Computed values

Q: What does HSE12s give for Li2Ni3Ba in P6/mmm?
A: The frequency of the lowest Γ-point optical mode (negative values denote imaginary frequencies) is 28.71 1/cm.

Q: What does PET-OMAD-S (machine-learned potential) give for Ru4La4SiGe3 in I4mm?
A: The G_Hill is 30.42 GPa, the Young's modulus (Voigt–Reuss–Hill average) is 81.04 GPa, the highest Γ-point phonon frequency of the simulation cell is 333.0 1/cm, the formation energy referenced to the P4/nmm phases of LaRuGe and LaRuSi is -0.715 meV per atom, the isotropic Poisson ratio (VRH) is 0.332 and the aggregate compressional wave velocity V_P is 3.935 km s⁻¹.

Task: estimate the r²SCAN result for Cd3MgTeS2Se in Pm.
Answer: ΔH_f -0.9 eV atom⁻¹

Task: estimate the GGA-PBEsol result for chalcopyrite BeSiAs2.
Answer: atomic volume 19 Å³/atom

Q: What does AM05 give for Ga2BaSb in P4mm?
A: The atomic volume is 29 Å³/atom.

Q: What does TASK give for TiIrCdAl in F-43m?
A: The computed energy gap is 0.4 eV.

Q: What does GGA-PBEsol give for Al3NiRhRu in P4mm?
A: The ρ_0λ within the basal plane is 13.85 10⁻¹⁶ Ω m², the ρλ along the c-axis is 25.61 10⁻¹⁶ Ω m², the isotropic Poisson ratio (VRH) is 0.261, the aggregate compressional wave velocity V_P is 6.838 km s⁻¹, the transverse acoustic velocity v_T in polycrystalline form is 3.888 km s⁻¹ and the Debye temperature (elastic) is 551.3 K.

Q: What does r²SCAN give for Pt3YGe in P4mm?
A: The ρ_ph(300 K) in the ab plane is 22.52 uOhm cm, the phonon-limited electrical resistivity ρ_c at 300 K is 13.47 uOhm cm, the electron-phonon coupling constant λ is 0.362 and the electron mean free path λ (300 K) is 8.443 nm.

Q: What does rSCAN give for AlGaBSb3 in Imm2 (remark: doubtful: it includes the strain energy of another functional's geometry)?
A: The ΔH_f is 0.1 eV atom⁻¹.

Q: What does RPA@r2SCAN give for B2AsSb in R3m?
A: The ΔH_f is 0.1 eV atom⁻¹.

Task: estimate the GFN1-xTB (tight binding) result for chalcopyrite AlGaAs2 in I-42d.
Answer: atomic volume 23 Å³/atom

Task: estimate the GGA-PBEsol result for AlPdTi in P63/mmc.
Answer: ΔH_f -0.7 eV atom⁻¹

Task: estimate the r²SCAN result for Mg3BeSeTeS2 in Cm (-0.8% axial strain in the [010] direction).
Answer: E(ε) − E(0) 0.298 meV per atom and longitudinal stress in uniaxial tension (+) or compression (−) -0.509 GPa

Q: What does r²SCAN give for FrScTe2 in P63/mmc?
A: The directionally averaged hole effective mass (harmonic mean) is 0.384 m₀.

Task: estimate the r2SCAN+rVV10 result for Al3Ru4Mo in P4/mmm.
Answer: DOS within ~0.2 eV of E_F 0.339 states/eV per atom

Q: What does HSE give for CaGd2InS in P4/mmm (remark: not the ground state)?
A: The DOS within ~0.2 eV of E_F is 0.308 states/eV per atom, the spin polarization around the Fermi energy is 37.70 %, the G_Hill is 34.10 GPa, the Young's modulus (Voigt–Reuss–Hill average) is 84.71 GPa, the C11 is 148.6 GPa and the C12 is 15.55 GPa.

Q: What does optB86b-vdW give for LaPdGa2Al4 in P4/mmm?
A: The ΔH_f is -0.6 eV atom⁻¹.

Task: estimate the PET-OMat-S (machine-learned potential) result for Ga2Co2LaB in P4/mmm (+1.12% [100]/[001] shear strain).
Answer: frequency of the lowest Γ-point optical mode (negative values denote imaginary frequencies) 110.5 1/cm

Task: estimate the GGA-PBEsol result for WSnK2O6 in Fm-3m.
Answer: ΔH_f -2.1 eV atom⁻¹

Q: What does PET-OMAD-S+D3(BJ) (machine-learned potential) give for Zn2CdMgS4 in I-42m?
A: The K_0 is 71 GPa.

Q: What does r2SCAN+D4 give for CdBiO2Cl in P21/m (remark: without LO-TO splitting)?
A: The top zone-centre optical mode is 570 1/cm.

Task: estimate the LDA (VWN) result for Ir3SrB2 in P6/mmm.
Answer: DOS within ~0.2 eV of E_F 0.175 states/eV per atom

Task: estimate the BEEF-vdW result for MoRh3Al2 in P4/mmm.
Answer: frequency of the lowest Γ-point optical mode (negative values denote imaginary frequencies) 111.1 1/cm

Task: estimate the DFT-LDA result for ZnNi2V in P4/mmm.
Answer: ΔH_f -0.3 eV atom⁻¹

Task: estimate the PET-MAD-S 1.6+D3(BJ) (machine-learned potential) result for Al4Ga3As7 in R3m.
Answer: frequency of the lowest Γ-point optical mode (negative values denote imaginary frequencies) 35.67 1/cm, direction-averaged lattice contribution to the thermal conductivity at 300 K 34.75 W/m·K, phonon thermal conductivity κ_ph in the plane normal to c at 300 K 39.51 W/m·K, κ_L,c(300 K) 25.23 W/m·K and κ_l,avg (300 K, no isotope scattering) 35.16 W/m·K

Q: What does r²SCAN give for LiYS2 in P2/m?
A: The atomic volume is 22 Å³/atom.

Q: What does HSE give for InV2Hf3 in Cmmm?
A: The frequency of the lowest Γ-point optical mode (negative values denote imaginary frequencies) is 42.49 1/cm.

Q: What does PET-MAD-S 1.6 (machine-learned potential) give for In3Ga2P2Bi3 in C2?
A: The ΔH_f is -0.2 eV atom⁻¹.

Q: What does r²SCAN give for Cd2Hg3Te5 in R3m (-1% biaxial strain in the (0001) plane)?
A: The lattice constant a is 4.601 angstrom, the unit-cell edge length c is 57.25 angstrom, the crystallographic density D_x is 6.953 g/cc, the mean nearest-neighbour (NN) spacing is 2.830 angstrom, the minimum first-shell coordination distance d_min of Te is 2.826 angstrom and the longest Te bond length in the first coordination shell is 2.846 angstrom.

Q: What does GGA-PBEsol give for Li2KF3 in Immm?
A: The transverse acoustic velocity v_T in polycrystalline form is 3.217 km s⁻¹ and the Debye temperature (elastic) is 472.9 K.

Task: estimate the HSE result for Ba2ZnSeO6 in Fm-3m.
Answer: computed minimum direct band gap 1.461 eV

Task: estimate the HSEsol result for Al3B2P3As2 in R3m (+1.5% biaxial strain parallel to (0001), zero out-of-plane strain).
Answer: computed minimum direct band gap 1.291 eV, E(ε) − E(0) 5.657 meV per atom and average in-plane stress (tensile positive) 3.360 GPa